First-principles data

r2SCAN with HSE06 band edges gives a MgB2 contact to β-Ga2O3(001) (remark: this method failed its lab check) an Ec − EF at the interface of -0.14 eV and an EF − Ev at the interface of 4.32 eV.
r2SCAN with HSE06 band edges predicts that an YPt2 contact to Si(100) (remark: this method failed its lab check) has an Ec − EF at the interface of 0.50 eV and an EF − Ev at the interface of 0.62 eV.
r2SCAN with HSE06 band edges gives Pb on H-terminated diamond(110) (remark: this method failed its lab check) an Ec − EF at the interface of 4.90 eV and an EF − Ev at the interface of 0.40 eV.
r2SCAN with hybrid band edges gives Lu0.6Ga0.4O1.5 on a 4H-SiC substrate (remark: a learned potential made the glass; this method failed a lab check: barrier for electrons) a conduction band offset ΔEc (positive if lower in the semiconductor) of 0.002 eV.
r2SCAN with HSE06 band edges gives TaB2 on Cd2SeTe(001) (remark: this method failed a lab check: a barrier's change between two contacts on one III–V crystal; this method failed a lab check: a barrier's change between two nitrides or other such compounds on Si or Ge) an Ec − EF at the interface of -0.15 eV and an EF − Ev at the interface of 1.24 eV.
r2SCAN+rVV10 with HSE06 band edges gives P21/m MoTe2(001)/Cmc21 K2Se3(100) (remark: this method failed a lab check: a barrier's change between two metals on one substrate) an Ec − EF at the interface of 0.64 eV and an EF − Ev at the interface of 0.84 eV.
r2SCAN+rVV10 with HSE06 band edges predicts that the VS2/GeSe monolayer contact (remark: this method failed a lab check: a barrier's change between two contacts, against spectra) has an Ec − EF at the interface of 1.747 eV and an EF − Ev at the interface of 0.123 eV.
HSE06 gives Ga in place of Si at the interface of NiSi2(001) on Si(001) (1.69×10¹⁴ per cm²) (remark: an idealized interface; the same calculation in r2SCAN failed its lab check) a ΦBn of 0.38 eV and a p-type SBH of 0.77 eV.